Relaxed structures from a DFT study of interstitial H near the interface of Si3N4 on the polar faces of GaN

They can include metastable forms and reference structures, such as a clean host or a free molecule. Learned potentials proposed many of the starting structures, and made any amorphous part.

A periodic cell (Ga75H22N146Si50, charge +1), relaxed in r2SCAN:
293
Lattice="11.4786 0 0 -0.4415 11.4701 0 -0.2932 -0.2245 23.9293" pbc="T T T"
H 7.236 10.302 0.023
N 10.157 1.231 0.444
N 0.029 6.629 0.547
N 9.181 4.404 0.688
N 1.68 0.433 0.843
N 6.989 1.967 0.795
N 3.835 2.714 0.839
N 0.758 3.565 0.839
N 6.127 4.982 0.764
N 2.161 8.857 0.83
N 10.534 9.635 0.783
N 4.298 11.092 0.781
N 3.051 5.777 0.866
N 8.3 7.355 0.928
N 5.26 8.081 0.891
N 7.413 10.405 1.012
Ga 8.734 2.498 1.245
Ga 10.13 7.84 1.345
Ga 9.228 10.973 1.311
Ga 6.524 0.275 1.442
Ga 0.398 1.68 1.358
Ga 5.687 3.172 1.402
Ga 10.948 4.875 1.418
Ga 4.746 6.263 1.405
Ga 1.779 7.031 1.365
Ga 0.836 10.183 1.383
Ga 3.368 0.902 1.452
Ga 2.578 4.086 1.462
Ga 7.842 5.56 1.456
Ga 3.911 9.339 1.487
Ga 6.993 8.615 1.555
N 0.35 1.744 3.338
N 8.791 2.504 3.266
N 10.963 4.836 3.34
N 10.099 7.848 3.312
N 9.216 10.939 3.295
N 6.526 0.199 3.397
N 3.467 0.949 3.404
N 5.647 3.26 3.364
N 2.563 4.004 3.407
N 7.869 5.55 3.38
N 4.806 6.319 3.379
N 1.685 7.092 3.354
N 3.901 9.367 3.408
N 0.807 10.125 3.361
N 6.995 8.615 3.463
Ga 7.007 1.998 3.949
Ga 1.675 0.453 3.981
Ga 10.086 1.239 3.985
Ga 3.893 2.735 4.019
Ga 0.796 3.512 3.994
Ga 9.207 4.266 3.971
Ga 6.09 5.029 4.005
Ga 3.016 5.809 3.976
Ga -0.059 6.605 4.013
Ga 8.344 7.336 4.009
Ga 5.218 8.085 4.044
Ga 2.114 8.865 4.016
Ga 10.524 9.649 3.97
Ga 7.451 10.433 3.993
Ga 4.338 11.159 4.048
N 7.002 1.99 5.926
N 9.213 4.273 5.926
N 6.097 5.03 5.948
N 3.01 5.81 5.948
N 10.521 9.649 5.939
N 7.449 10.423 5.95
N 1.679 0.46 5.96
N 10.087 1.226 5.955
N 3.891 2.745 5.973
N 0.799 3.517 5.956
N -0.076 6.588 5.969
N 8.331 7.345 5.96
N 5.212 8.098 5.982
N 2.121 8.879 5.971
N 4.337 11.162 5.996
Ga 7.869 5.537 6.527
Ga 6.984 8.638 6.542
Ga 6.554 0.214 6.587
Ga 3.44 0.967 6.609
Ga 0.373 1.737 6.616
Ga 8.757 2.494 6.577
Ga 5.663 3.241 6.577
Ga 2.569 4.026 6.59
Ga 10.971 4.794 6.589
Ga 4.774 6.302 6.585
Ga 1.704 7.091 6.589
Ga 10.093 7.882 6.591
Ga 3.885 9.376 6.602
Ga 0.802 10.156 6.612
Ga 9.209 10.917 6.599
N 8.754 2.501 8.536
N 5.655 3.229 8.533
N 7.856 5.539 8.464
N 4.78 6.292 8.541
N 1.704 7.098 8.542
N 6.969 8.647 8.492
N 3.884 9.362 8.549
N 6.546 0.197 8.556
N 3.442 0.968 8.569
N 0.384 1.739 8.597
N 2.569 4.024 8.555
N 10.982 4.809 8.556
N 10.075 7.908 8.567
N 0.808 10.153 8.596
N 9.211 10.916 8.571
Ga 8.269 7.339 8.996
Ga 9.193 4.304 9.118
Ga 6.108 5.005 9.136
Ga -0.068 6.62 9.132
Ga 5.221 8.087 9.127
Ga 10.083 1.237 9.188
Ga 6.988 1.981 9.178
Ga 3.888 2.751 9.203
Ga 0.826 3.526 9.237
Ga 3.006 5.803 9.184
Ga 2.131 8.869 9.217
Ga 7.442 10.404 9.175
Ga 4.317 11.147 9.165
Ga 1.705 0.456 9.267
Ga 10.536 9.689 9.265
N 8.179 7.26 10.935
H 9.181 7.128 11.047
N 10.069 1.262 11.132
N 9.189 4.357 11.052
N 6.096 4.948 11.095
N 3.013 5.799 11.137
N -0.054 6.675 11.077
N 5.269 8.044 11.071
N 4.289 11.097 11.106
N 6.997 1.958 11.153
N 3.885 2.761 11.162
N 0.819 3.556 11.24
N 2.16 8.844 11.186
N 7.455 10.39 11.154
N 1.742 0.476 11.255
N 10.605 9.845 11.332
Ga 6.487 0.155 11.713
Ga 8.774 2.571 11.694
Ga 10.95 4.884 11.666
Ga 7.787 5.524 11.745
Ga 4.8 6.25 11.701
Ga 7.002 8.61 11.715
Ga 3.96 9.287 11.746
Ga 5.649 3.191 11.776
Ga 1.736 7.047 11.824
Ga 3.514 0.983 11.858
Ga 0.353 1.737 11.851
Ga 2.603 4.052 11.928
Ga 9.121 11.047 11.898
Ga 10.53 8.111 11.963
Ga 1.037 10.195 12.027
H 3.778 1.115 13.44
H 0.217 1.519 13.385
N 6.115 -0.018 13.544
N 8.953 2.952 13.548
N 10.811 5.194 13.599
N 8.109 5.777 13.622
N 5.031 6.095 13.594
N 7.003 8.271 13.584
N 1.406 7.143 13.739
N 10.031 7.817 13.698
N 4.077 8.68 13.737
N 2.953 4.281 13.799
N 9.039 -0.01 13.932
N 5.58 3.124 13.859
H -0.004 4.512 14.009
N 1.591 9.829 13.96
H 6.554 3.369 14.079
Si 9.165 4.566 14.092
H 4.288 9.616 14.12
Si 8.406 7.412 14.16
Si 5.506 7.602 14.196
Si -0.182 6.795 14.324
Si 4.563 4.642 14.356
H 0.458 2.644 14.465
Si 2.406 8.345 14.489
H 9.339 10.969 14.489
Si 5.599 1.315 14.575
Si 6.969 11.169 14.622
Si 8.841 1.716 14.714
N 0.557 3.394 15.153
N 7.262 1.367 15.272
Si 2.183 3.897 15.272
Si 0.903 10.597 15.26
N 1.524 0.802 15.506
N 10.677 10.633 15.676
N 3.378 2.728 15.841
N 9.213 4.322 15.755
N 4.662 0.444 15.899
N 10.104 1.828 15.907
N 5.704 7.642 15.902
N 8.477 7.84 15.861
N 6.603 10.163 15.926
N -0.375 6.765 16.045
N 4.717 4.824 16.083
Si 10.623 3.449 16.185
N 2.816 8.035 16.165
Si -0.1 0.794 16.289
Si 3.026 1.169 16.28
H 9.044 5.102 16.377
N 1.959 5.247 16.399
Si 7.048 8.578 16.451
Si 9.81 7.569 16.917
Si 4.386 7.917 16.904
N 1.295 10.013 16.893
Si 5.281 10.855 16.923
Si 4.547 3.331 16.981
H 6.434 2.052 17.069
Si 3.457 5.384 17.205
Si 0.514 5.726 17.183
Si -0.358 10.184 17.302
N 4.256 9.566 17.529
N 11.083 4.191 17.625
Si 2.519 9.159 17.611
N 5.701 2.348 17.719
H 6.818 6.032 17.842
N 2.596 1.344 17.925
N 10.309 8.903 17.944
N -0.14 0.303 18.004
N 9.402 6.418 18.099
N 4.073 6.689 18.101
N 6.858 0.109 18.174
N 3.502 3.99 18.194
N 7.093 8.756 18.158
H 2.057 0.601 18.343
N 0.612 6.733 18.603
H 8.734 2.126 18.677
Si 7.929 5.976 18.806
Si 2.677 2.721 18.938
Si 7.377 10.351 18.887
N 9.647 2.19 19.121
Si 10.065 3.87 19.066
Si 5.914 1.264 19.156
N 8.36 4.411 19.343
N 2.112 8.84 19.338
Si 10.367 0.672 19.425
Si 10.571 6.497 19.388
N 8.985 10.659 19.505
Si 6.507 8.114 19.728
Si 10.115 9.285 19.652
Si 4.285 6.265 19.831
N 4.98 -0.079 19.952
N 1.306 3.018 19.967
Si 1.613 7.258 19.955
N 3.825 2.286 20.114
N 10.933 4.962 20.085
N 5.434 4.889 20.167
N 2.574 5.85 20.277
N 7.503 6.849 20.254
N 9.902 7.76 20.325
N 4.898 7.913 20.275
N 6.644 9.744 20.322
N 6.406 2.46 20.373
Si 7.12 4.023 20.444
N 2.145 0.312 20.506
Si 1.132 4.642 20.621
N -0.023 9.88 20.601
Si 1.722 10.057 20.587
Si 3.779 0.729 20.797
Si 4.9 3.356 20.758
Si 4.783 9.726 20.808
N 10.992 0.927 21.138
Si 1.133 1.588 21.057
H -0.384 10.692 21.119
Si 8.697 7.363 21.479
H 0.17 8.225 21.528
N 0.709 7.36 21.569
N 3.14 9.869 21.679
Si 7.263 10.088 21.923
N 8.365 0.279 22.145
N 7.364 4.295 22.179
N 0.779 4.823 22.329
N 8.208 8.739 22.326
N 4.516 3.631 22.413
N 9.55 6.019 22.367
N 5.531 10.14 22.409
H 7.561 0.822 22.485
N 4.079 0.934 22.473
Si 9.803 1.253 22.501
N 1.675 2.293 22.54
N 10.121 3.028 22.521
H 5.494 6.117 22.561
Si -0.16 6.231 22.655
Si 8.97 4.39 22.841
Si 5.785 4.72 22.943
Si 3.427 2.4 23.047
Si 0.38 3.345 23.046
Si 4.051 10.822 22.961
H 1.925 8.63 23.737
H 10.169 9.393 23.691
H 7.952 7.287 23.846
H 5.007 7.913 23.801

A periodic cell (Ga75H22N146Si50, net moment 1 μB), relaxed in r2SCAN:
293
Lattice="11.4786 0 0 -0.4415 11.4701 0 -0.2932 -0.2245 23.9293" pbc="T T T"
H 7.236 10.285 0.02
N 10.163 1.227 0.433
N 0.035 6.627 0.538
N 9.182 4.402 0.681
N 1.688 0.426 0.825
N 6.992 1.961 0.787
N 3.839 2.712 0.835
N 0.763 3.564 0.832
N 6.132 4.977 0.762
N 2.169 8.853 0.823
N 10.54 9.63 0.772
N 4.301 11.09 0.779
N 3.06 5.774 0.854
N 8.302 7.351 0.923
N 5.265 8.075 0.889
N 7.416 10.397 1.006
Ga 8.737 2.494 1.247
Ga 0.405 1.672 1.349
Ga 10.134 7.836 1.342
Ga 9.233 10.966 1.308
Ga 6.53 0.269 1.444
Ga 5.693 3.167 1.405
Ga 10.95 4.872 1.416
Ga 4.753 6.258 1.413
Ga 1.787 7.026 1.359
Ga 0.842 10.178 1.378
Ga 3.37 0.899 1.452
Ga 2.585 4.085 1.46
Ga 7.846 5.556 1.46
Ga 3.917 9.334 1.488
Ga 6.998 8.609 1.559
N 0.359 1.733 3.323
N 8.797 2.498 3.262
N 10.969 4.826 3.336
N 1.695 7.084 3.344
N 10.104 7.84 3.303
N 9.22 10.928 3.287
N 6.533 0.19 3.395
N 3.474 0.943 3.4
N 5.655 3.256 3.363
N 2.574 3.998 3.401
N 7.875 5.543 3.379
N 4.816 6.311 3.383
N 3.911 9.358 3.406
N 0.815 10.116 3.352
N 7.002 8.605 3.462
Ga 1.682 0.442 3.981
Ga 10.095 1.226 3.974
Ga 7.011 1.989 3.95
Ga 3.903 2.728 4.022
Ga 0.807 3.499 3.983
Ga 9.212 4.26 3.976
Ga 6.103 5.024 4.019
Ga 3.025 5.802 3.98
Ga -0.051 6.6 4.004
Ga 8.352 7.329 4.015
Ga 2.122 8.857 4.014
Ga 10.531 9.638 3.97
Ga 7.457 10.42 4.002
Ga 4.344 11.151 4.049
Ga 5.229 8.078 4.057
N 10.101 1.206 5.938
N 7.002 1.978 5.922
N 0.82 3.495 5.938
N 9.221 4.262 5.934
N 3.024 5.799 5.948
N 10.529 9.631 5.934
N 1.69 0.447 5.955
N 3.908 2.734 5.976
N 6.117 5.026 5.966
N -0.064 6.581 5.952
N 8.34 7.332 5.96
N 5.227 8.089 5.995
N 2.131 8.87 5.965
N 7.454 10.403 5.958
N 4.342 11.152 5.995
Ga 6.558 0.2 6.588
Ga 3.445 0.957 6.615
Ga 0.382 1.72 6.611
Ga 8.765 2.465 6.551
Ga 5.676 3.237 6.59
Ga 2.582 4.013 6.588
Ga 11.001 4.782 6.554
Ga 7.888 5.542 6.56
Ga 4.785 6.294 6.599
Ga 1.711 7.082 6.583
Ga 10.097 7.865 6.602
Ga 7.005 8.614 6.579
Ga 3.892 9.366 6.607
Ga 0.808 10.143 6.615
Ga 9.219 10.899 6.598
N 8.762 2.453 8.506
N 11.031 4.782 8.507
N 7.9 5.531 8.518
N 1.712 7.087 8.531
N 6.998 8.61 8.534
N 6.544 0.188 8.556
N 3.444 0.962 8.578
N 0.391 1.717 8.593
N 5.672 3.239 8.554
N 2.587 4.009 8.553
N 4.791 6.283 8.558
N 10.089 7.882 8.565
N 3.887 9.354 8.553
N 0.812 10.142 8.593
N 9.218 10.893 8.563
Ga 9.258 4.24 9.003
Ga -0.058 6.591 9.127
Ga 8.321 7.322 9.143
Ga 5.227 8.084 9.136
Ga 10.094 1.203 9.186
Ga 6.995 1.971 9.174
Ga 3.902 2.743 9.211
Ga 0.849 3.497 9.227
Ga 6.14 5.016 9.159
Ga 3.002 5.793 9.176
Ga 2.128 8.856 9.218
Ga 7.446 10.395 9.168
Ga 4.317 11.139 9.168
Ga 1.706 0.434 9.283
Ga 10.542 9.661 9.281
N 9.367 4.205 10.948
N 10.069 1.231 11.134
N 6.076 5 11.13
H 8.739 4.992 11.057
N 2.94 5.795 11.132
N -0.084 6.631 11.056
N 8.285 7.355 11.082
N 5.229 8.059 11.086
N 7.432 10.431 11.145
N 4.274 11.101 11.115
N 6.99 1.976 11.152
N 3.898 2.752 11.178
N 0.856 3.503 11.238
N 2.137 8.834 11.184
N 1.721 0.422 11.289
N 10.544 9.72 11.321
Ga 6.471 0.171 11.713
Ga 8.766 2.518 11.704
Ga 11.045 4.858 11.664
Ga 4.674 6.285 11.688
Ga 10.065 7.883 11.741
Ga 6.972 8.674 11.694
Ga 5.659 3.21 11.792
Ga 1.642 7.069 11.816
Ga 3.913 9.3 11.755
Ga 3.494 0.964 11.858
Ga 0.351 1.701 11.86
Ga 2.607 4.036 11.926
Ga 9.141 10.992 11.876
Ga 0.913 10.098 12.021
Ga 7.378 5.968 12.071
H 0.18 1.547 13.398
N 6.099 -0.032 13.541
H 3.899 1.17 13.475
N 8.921 2.965 13.542
N 10.784 5.201 13.583
N 5.052 6.103 13.575
N 10.005 7.825 13.643
N 6.988 8.248 13.575
N 1.4 7.123 13.746
N 2.958 4.295 13.798
N 8.076 5.803 13.77
N 4.055 8.675 13.755
N 5.578 3.152 13.855
N 9.009 0.012 13.956
H -0.034 4.532 14.021
N 1.573 9.809 13.974
H 6.55 3.368 14.101
Si 9.158 4.567 14.095
H 4.257 9.614 14.136
Si 8.43 7.473 14.211
Si 5.488 7.621 14.207
Si -0.214 6.838 14.279
Si 4.565 4.648 14.35
Si 5.516 1.304 14.533
H 0.45 2.658 14.45
Si 2.379 8.333 14.496
H 9.311 10.986 14.497
Si 6.943 11.2 14.633
Si 8.806 1.728 14.719
N 0.553 3.406 15.144
N 7.213 1.391 15.261
Si 2.179 3.91 15.266
Si 0.894 10.594 15.261
N 1.508 0.805 15.499
N 10.669 10.631 15.687
N 3.366 2.73 15.837
N 9.217 4.317 15.757
N 4.628 0.433 15.903
N 10.09 1.836 15.902
N 5.699 7.648 15.912
N 8.483 7.915 15.887
N 6.572 10.177 15.925
N -0.39 6.789 16.024
N 4.71 4.831 16.078
Si 10.625 3.45 16.183
N 2.804 8.034 16.18
Si -0.117 0.796 16.278
Si 3.006 1.171 16.28
H 9.048 5.105 16.368
N 1.954 5.255 16.397
Si 7.031 8.605 16.463
Si 9.818 7.598 16.923
Si 4.376 7.922 16.912
N 1.296 10.035 16.905
Si 5.257 10.863 16.924
H 6.409 2.04 17.045
Si 4.538 3.333 16.971
Si 3.451 5.39 17.203
Si 0.503 5.747 17.162
Si -0.356 10.201 17.313
N 4.248 9.567 17.54
N 11.082 4.204 17.619
Si 2.511 9.164 17.614
N 5.69 2.347 17.707
H 6.817 6.047 17.837
N 2.58 1.354 17.924
N -0.149 0.32 18.003
N 10.321 8.918 17.962
N 9.399 6.436 18.094
N 4.072 6.689 18.104
N 6.851 0.116 18.172
N 3.499 3.994 18.188
N 7.082 8.769 18.166
H 2.04 0.613 18.344
N 0.608 6.743 18.593
H 8.728 2.141 18.675
Si 7.927 5.991 18.8
Si 2.672 2.729 18.934
Si 7.369 10.363 18.891
Si 5.908 1.273 19.149
N 9.64 2.204 19.118
Si 10.061 3.883 19.057
N 8.356 4.424 19.335
N 2.104 8.845 19.343
Si 10.36 0.685 19.423
Si 10.569 6.509 19.383
N 8.979 10.671 19.508
Si 6.502 8.124 19.733
Si 10.112 9.297 19.663
Si 4.281 6.271 19.831
N 4.975 -0.071 19.948
Si 1.608 7.263 19.95
N 1.3 3.025 19.962
N 3.819 2.293 20.11
N 10.93 4.973 20.078
N 5.43 4.897 20.163
N 2.569 5.854 20.272
N 7.499 6.858 20.252
N 9.9 7.768 20.325
N 4.894 7.919 20.278
N 6.639 9.754 20.325
N 6.402 2.47 20.362
Si 7.117 4.033 20.437
N 2.142 0.317 20.503
Si 1.127 4.648 20.616
N -0.028 9.888 20.616
Si 1.718 10.062 20.592
Si 3.776 0.736 20.794
Si 4.897 3.363 20.754
Si 4.779 9.736 20.809
N 10.989 0.935 21.131
Si 1.13 1.595 21.053
H -0.384 10.706 21.128
Si 8.695 7.369 21.479
H 0.171 8.228 21.527
N 0.707 7.361 21.561
N 3.136 9.874 21.679
Si 7.259 10.097 21.924
N 8.361 0.287 22.143
N 7.364 4.298 22.172
N 0.776 4.825 22.321
N 8.204 8.747 22.32
N 4.516 3.633 22.409
N 9.547 6.023 22.362
N 5.527 10.147 22.407
H 7.564 0.824 22.508
N 4.078 0.937 22.469
Si 9.804 1.256 22.502
N 1.677 2.298 22.533
N 10.122 3.032 22.515
H 5.496 6.115 22.56
Si -0.161 6.233 22.653
Si 8.969 4.392 22.838
Si 5.787 4.718 22.944
Si 3.428 2.403 23.046
Si 0.381 3.348 23.042
Si 4.048 10.826 22.963
H 1.935 8.627 23.73
H 10.177 9.391 23.68
H 7.95 7.277 23.842
H 5.011 7.903 23.798

A periodic cell (Ga75H22N146Si50, net moment 1 μB), relaxed in r2SCAN:
293
Lattice="11.4786 0 0 -0.4415 11.4701 0 -0.2932 -0.2245 23.9293" pbc="T T T"
H 7.244 10.295 0.017
N 10.166 1.228 0.433
N 0.038 6.628 0.537
N 9.187 4.403 0.679
N 1.691 0.43 0.829
N 6.996 1.963 0.784
N 3.842 2.713 0.834
N 0.766 3.564 0.831
N 6.136 4.978 0.76
N 2.173 8.855 0.82
N 10.544 9.633 0.772
N 4.306 11.09 0.778
N 3.063 5.774 0.852
N 8.308 7.354 0.921
N 5.269 8.077 0.885
N 7.421 10.402 1.005
Ga 8.741 2.495 1.244
Ga 10.14 7.838 1.341
Ga 9.238 10.97 1.307
Ga 6.534 0.273 1.442
Ga 0.407 1.675 1.352
Ga 5.696 3.167 1.402
Ga 10.954 4.873 1.413
Ga 4.756 6.261 1.405
Ga 1.791 7.028 1.356
Ga 0.847 10.181 1.376
Ga 3.375 0.9 1.45
Ga 2.587 4.086 1.458
Ga 7.851 5.559 1.455
Ga 3.921 9.336 1.484
Ga 7.002 8.612 1.554
N 0.362 1.739 3.328
N 8.801 2.501 3.259
N 10.974 4.829 3.332
N 1.7 7.089 3.341
N 10.112 7.845 3.304
N 9.226 10.936 3.287
N 6.538 0.196 3.395
N 3.479 0.947 3.399
N 5.658 3.257 3.361
N 2.575 4.001 3.4
N 7.88 5.547 3.376
N 4.819 6.316 3.376
N 3.915 9.363 3.403
N 0.821 10.122 3.351
N 7.007 8.611 3.458
Ga 1.687 0.448 3.98
Ga 10.097 1.235 3.981
Ga 7.019 1.995 3.952
Ga 3.905 2.732 4.02
Ga 0.809 3.506 3.99
Ga 9.219 4.262 3.969
Ga 6.104 5.027 4.007
Ga 3.029 5.805 3.975
Ga -0.043 6.599 4.002
Ga 8.358 7.333 4.007
Ga 5.232 8.082 4.047
Ga 2.127 8.861 4.012
Ga 10.537 9.647 3.964
Ga 7.463 10.428 3.996
Ga 4.349 11.156 4.048
N 10.101 1.22 5.948
N 7.014 1.987 5.926
N 0.818 3.507 5.949
N 9.227 4.266 5.924
N 3.029 5.803 5.942
N 10.538 9.647 5.928
N 1.695 0.457 5.954
N 3.908 2.741 5.973
N 6.116 5.029 5.953
N -0.053 6.577 5.951
N 8.35 7.339 5.957
N 5.229 8.095 5.984
N 2.138 8.874 5.964
N 7.461 10.414 5.953
N 4.349 11.159 5.994
Ga 7.889 5.535 6.528
Ga 6.565 0.209 6.589
Ga 3.451 0.965 6.615
Ga 0.387 1.728 6.616
Ga 8.772 2.485 6.576
Ga 5.677 3.239 6.582
Ga 2.583 4.022 6.592
Ga 10.991 4.786 6.58
Ga 4.788 6.3 6.588
Ga 1.722 7.085 6.585
Ga 10.122 7.875 6.574
Ga 7.004 8.628 6.555
Ga 3.899 9.373 6.605
Ga 0.819 10.153 6.611
Ga 9.224 10.909 6.6
N 8.768 2.492 8.537
N 5.671 3.236 8.541
N 11.004 4.791 8.541
N 7.881 5.531 8.482
N 4.794 6.293 8.542
N 1.728 7.091 8.533
N 10.12 7.895 8.536
N 7.005 8.618 8.515
N 6.554 0.195 8.559
N 3.453 0.97 8.577
N 0.397 1.726 8.597
N 2.585 4.02 8.557
N 3.901 9.36 8.552
N 0.83 10.152 8.591
N 9.221 10.905 8.569
Ga 8.341 7.306 8.98
Ga 9.224 4.287 9.111
Ga 6.122 5.015 9.136
Ga -0.038 6.599 9.128
Ga 5.237 8.085 9.132
Ga 10.097 1.223 9.192
Ga 7.001 1.981 9.18
Ga 3.903 2.752 9.211
Ga 0.843 3.51 9.236
Ga 3.019 5.8 9.192
Ga 2.142 8.861 9.221
Ga 7.448 10.401 9.172
Ga 4.325 11.145 9.17
Ga 1.717 0.448 9.285
Ga 10.563 9.681 9.27
H 8.557 8.491 10.672
N 9.207 4.379 11.044
N 8.407 7.524 10.996
N 10.07 1.25 11.137
N 6.155 5.018 11.094
N 3.018 5.798 11.144
N -0.02 6.629 11.058
N 5.226 8.052 11.08
N 4.289 11.104 11.115
N 7.006 1.977 11.155
N 3.914 2.773 11.176
N 0.837 3.528 11.24
N 2.149 8.839 11.186
N 7.44 10.388 11.162
N 1.742 0.447 11.287
N 10.575 9.753 11.325
Ga 6.489 0.174 11.712
Ga 8.786 2.574 11.693
Ga 10.986 4.869 11.654
Ga 7.861 5.584 11.724
Ga 4.793 6.257 11.713
Ga 5.683 3.232 11.781
Ga 1.711 7.052 11.826
Ga 10.244 7.912 11.799
Ga 6.881 8.653 11.79
Ga 3.918 9.303 11.761
Ga 3.518 0.983 11.855
Ga 0.358 1.718 11.86
Ga 2.608 4.053 11.928
Ga 9.142 11.013 11.897
Ga 0.951 10.127 12.026
H 0.197 1.546 13.398
N 6.109 -0.042 13.538
H 3.911 1.17 13.472
N 8.947 2.966 13.546
N 10.814 5.205 13.588
N 8.121 5.805 13.594
N 5.024 6.095 13.606
N 6.983 8.271 13.621
N 10.027 7.828 13.662
N 2.95 4.273 13.803
N 1.419 7.129 13.751
N 4.069 8.675 13.76
N 5.582 3.148 13.852
N 9.02 0.007 13.953
H 0.001 4.534 14.008
N 1.588 9.818 13.976
H 6.55 3.376 14.102
Si 9.173 4.583 14.073
H 4.28 9.612 14.14
Si 8.422 7.437 14.159
Si 5.489 7.595 14.223
Si -0.19 6.829 14.293
Si 4.559 4.638 14.357
Si 5.529 1.3 14.528
H 0.443 2.658 14.454
Si 2.396 8.339 14.5
H 9.322 10.985 14.499
Si 6.953 11.188 14.632
Si 8.813 1.727 14.713
N 0.548 3.398 15.155
N 7.221 1.385 15.255
Si 2.176 3.896 15.272
Si 0.895 10.597 15.261
N 1.511 0.806 15.503
N 9.204 4.346 15.739
N 10.669 10.638 15.682
N 3.37 2.723 15.843
N 4.638 0.428 15.899
N 10.082 1.84 15.91
N 5.698 7.637 15.926
N 8.476 7.857 15.861
N 6.586 10.168 15.928
N -0.377 6.782 16.03
N 4.713 4.82 16.086
Si 10.608 3.46 16.174
N 2.807 8.034 16.185
Si -0.115 0.804 16.28
Si 3.013 1.163 16.282
H 9.048 5.129 16.36
N 1.956 5.245 16.403
Si 7.042 8.586 16.451
Si 9.813 7.582 16.91
Si 4.378 7.918 16.921
N 1.292 10.03 16.904
Si 5.266 10.855 16.922
H 6.411 2.033 17.045
Si 4.541 3.325 16.977
Si 3.454 5.381 17.206
Si 0.507 5.739 17.167
Si -0.362 10.198 17.305
N 4.251 9.567 17.544
N 11.069 4.203 17.615
Si 2.511 9.163 17.613
N 5.694 2.338 17.71
H 6.816 6.039 17.837
N 2.588 1.343 17.928
N 10.31 8.912 17.946
N -0.15 0.317 18.002
N 9.401 6.429 18.093
N 4.07 6.683 18.109
N 6.858 0.11 18.171
N 3.501 3.987 18.195
N 7.095 8.759 18.158
H 2.044 0.603 18.345
N 0.61 6.737 18.596
H 8.735 2.132 18.662
Si 7.929 5.984 18.798
Si 2.673 2.721 18.936
Si 7.376 10.354 18.884
Si 5.917 1.264 19.149
N 9.639 2.198 19.123
Si 10.06 3.877 19.057
N 8.356 4.418 19.334
N 2.109 8.841 19.341
Si 10.362 0.68 19.423
Si 10.57 6.503 19.38
N 8.982 10.665 19.506
Si 6.507 8.117 19.726
Si 10.114 9.29 19.652
Si 4.282 6.265 19.833
N 4.979 -0.074 19.949
Si 1.611 7.259 19.95
N 1.298 3.019 19.96
N 3.815 2.291 20.119
N 10.93 4.967 20.077
N 5.432 4.891 20.165
N 2.571 5.849 20.275
N 7.502 6.852 20.25
N 9.903 7.763 20.321
N 4.899 7.914 20.276
N 6.642 9.747 20.319
N 6.403 2.465 20.363
Si 7.118 4.028 20.437
N 2.145 0.311 20.506
Si 1.128 4.643 20.615
N -0.025 9.883 20.604
Si 1.721 10.057 20.589
Si 3.779 0.731 20.795
Si 4.899 3.358 20.754
Si 4.784 9.73 20.806
N 10.992 0.929 21.131
Si 1.133 1.59 21.053
H -0.384 10.7 21.116
Si 8.698 7.365 21.475
H 0.171 8.226 21.524
N 0.71 7.361 21.562
N 3.141 9.871 21.677
Si 7.263 10.091 21.919
N 8.365 0.282 22.142
N 7.368 4.294 22.171
N 0.778 4.823 22.321
N 8.208 8.742 22.319
N 4.52 3.631 22.41
N 9.551 6.02 22.361
N 5.532 10.142 22.404
H 7.567 0.82 22.501
N 4.081 0.934 22.47
Si 9.807 1.253 22.5
N 1.679 2.296 22.532
N 10.125 3.029 22.513
H 5.5 6.113 22.558
Si -0.158 6.232 22.651
Si 8.973 4.39 22.835
Si 5.791 4.716 22.941
Si 3.431 2.4 23.044
Si 0.383 3.346 23.041
Si 4.054 10.823 22.961
H 1.939 8.629 23.727
H 10.181 9.393 23.68
H 7.958 7.283 23.84
H 5.015 7.908 23.794
